Computed values

Calculations on the Y₂Au/Si(111) contact with r²SCAN yield an interface energy of 0.03 J/m^2.
With r²SCAN with HSE06 band edges, we obtain for the Ti₃AlC₂/CdSe(0001) contact (remark: this method failed its lab check) an electron Schottky barrier of -0.60 eV and a hole Schottky barrier of 2.01 eV.
Calculations on a 4H-SiC channel with an a-Sc₀.₆Si₀.₄O₁.₇ dielectric with r²SCAN with hybrid band edges (remark: a learned potential made the glass) yield a valence band discontinuity (barrier for holes from the semiconductor into the insulator) of 2.50 eV.
Calculations on ZnGa₂O₄(111) on top of ScAl₃N₄(010) [wurtzite (11-20)] with r²SCAN+rVV10 yield a work of interfacial separation of 2.36 J/m^2, a shortest distance across the interface of 1.82 Å and a potential step due to the interface dipole of 0.23 eV.
Calculations on Sr₃GeO(100) on top of cubic ZrO₂(110) with r²SCAN+rVV10 yield a work of interfacial separation of 1.12 J/m^2, a shortest distance across the interface of 2.39 Å and a potential step due to the interface dipole of -0.42 eV.
With dielectric-dependent PBE0, we obtain for a GaN channel with an a-Ti₀.₇Nd₀.₃O₁.₈₅ dielectric (remark: a learned potential made the glass; 4f levels left out) a calculated energy gap of the insulator of 4.962 eV.
With r²SCAN+rVV10 with HSE06 band edges, we obtain for P-3m1 ZrSe2(0001) on I41/a CaWO4(112) a VBO (film − the substrate) of 2.55 eV and a CBO (film − the substrate) of -2.19 eV.
With r²SCAN with hybrid band edges, we obtain for a Si channel with an a-SiO₂ dielectric (remark: a learned potential made the glass; this method failed its lab check) a conduction band discontinuity (insulator minus the semiconductor) of 3.196 eV. When the interface of Si with SiO2 (amorphous) is measured, the conduction band offset is 3.1 eV (in size).
With r²SCAN+rVV10 with HSE06 band edges, we obtain for the Cu₂SnS₃(010)/PbS(110) heterojunction a VBO (film − the substrate) of -0.58 eV.
Calculations on Al substituting for Si at the NiSi(010)/Si(001) interface (1.69×10¹⁴ atoms/cm²) with r²SCAN (remark: an idealized interface; this method failed its lab check) yield an electron injection barrier at the contact of 0.52 eV and a barrier height for hole injection from the contact of 0.26 eV.
Calculations on P41212 MgAs4(103) on P-43m Cu3VS4(110) with r²SCAN+rVV10 with HSE06 band edges yield a VBO (film − the substrate) of 0.27 eV and a CBO (film − the substrate) of -0.33 eV.
Calculations on a Re₃Ta/a-Al₂O₃ stack with r²SCAN (remark: a learned potential made the glass) yield a work function of the metal surface exposed by separating the interface of 4.120 eV and an unrelaxed work of adhesion of 2.766 J/m^2.
With HSE, we obtain for interstitial Cl at the In₀.₅Al₀.₅As/InP(001) interface (1.43×10¹⁴ atoms/cm²) (remark: a nearly equal site gives another shift) an E_seg (relative to bulk In₀.₅Al₀.₅As) of 0.10 eV and a band offset shift (In₀.₅Al₀.₅As − InP) of -0.06 eV.
Calculations on F-43m InP(110) on I-42d CuInSe2(110) with r²SCAN+rVV10 with HSE06 band edges (remark: this method missed its lab check) yield a CBO (film − the substrate) of 0.46 eV.
With r²SCAN+rVV10, we obtain for SiO₂(001) (P4₁2₁2) on top of Ni(100) (remark: this method missed its lab check) a zero-frequency relative permittivity of the film in the normal direction of 3.86.
With r²SCAN+rVV10, we obtain for NbSe₂(0001) on top of CaMg₂As₂(0001) a shortest distance across the interface of 2.65 Å and a potential step due to the interface dipole of 1.77 eV.